MgCuO2 (P-6m2)
functional: SevenNet-0 (machine-learned potential)
atomic volume: 11 A^3/atom

RuAsBr (P-6m2), in the MoAsBr lattice
functional: rev-vdW-DF2
density of states N(E) averaged over approximately EF ± 0.2 eV: 0.822 states/eV per atom
spin polarization near the Fermi level: 19.64 %
largest single-site spin moment (m_max): 2.003 μB

Hf2ZrMoN4 (P4mm)
functional: r²SCAN
atomic volume: 11 A^3/atom

ordered CdSe0.25S0.75 (Pm-3m)
functional: GGA-PBEsol
lattice constant a: 5.449 Å
crystallographic density Dx: 6.411 g/cc
mean distance to the closest neighbouring atom: 2.725 Å

InGa3Se3S (P3m1), (0001) biaxial strain, ε = +2%
functional: HSE06@PBE
theoretical bandgap energy: 0.9 eV

zirconium silicate (Pnc2), in the ZrTiO4 lattice
functional: WC
remark: doubtful
hole effective mass (harmonic mean over directions): 2.371 m_e

cubic perovskite barium titanate, (001) biaxial strain, ε = +2.4%
functional: r²SCAN
me*: 0.67 m_e
experimental value: unstrained BaTiO3 (phase not stated): electron mass 10 m_e (smallest effective mass, slightly oxygen-deficient)

FeAlN2O8 (C2)
functional: GGA-PBEsol
magnetic moment: 0.4 μB/atom